| Crystal | Symmetry | System | Theory | Remark | Total spin moment ms of the cell [Bohr magnetons] | Maximum atom-resolved spin moment [Bohr magnetons] |
|---|---|---|---|---|---|---|
| monoclinic HfO₂ | - | neutral fluorine in an interstitial position (Fᵢ), 24-atom supercell | r²SCAN | - | 1 | 0.626 |
| ordered Ge₀.₅Si₂.₅N₄ | I4̄, No. 82 | carbon replacing nitrogen (C_N) (next to 1 Ge and 2 Si), site fraction 1/16 | GGA-PBEsol | - | 1 | 0.347 |
| Sc5InAlN7 | Cm | neutral Sc vacancy (site 4 of 5), 28-atom cell | GGA-PBEsol | doubtful: the moment doesn't fit the electron count, so bands are partly filled on this k-mesh | 0.544 | 0.174 |
| Zr3SiO8 | P-43m | Ga substituting for Si, 1 in 4 | r²SCAN | - | 1 | 0.047 |